Computed values

crystal, symmetry, functional, result
antimony selenide, Pnma, "HSE06, with r2SCAN's spin-orbit correction", calculated absorber energy bandgap (Eg) in the photodiode 1.25 eV
Ca2Cu2HfS5, C2/m, BSE on r2SCAN, linear dichroism in S K-edge XAS 0.14 Mb; BSE core-exciton binding energy of the first S K-edge peak -0.7 eV
AlTi7N8, Fm-3m, r²SCAN, heat of formation -1.83 eV/atom
Mg4Pt2Cd, R-3m, r²SCAN, K0 85 GPa